Au₅Cu, (010) film, film thickness ca. 8 Å, Miller–Bravais indices {11-20} in the underlying hexagonal lattice by vdW-DF-cx -> near-Fermi-level density of states (DOS, window half-width ≈ 0.2 eV) 0.326 states/eV per atom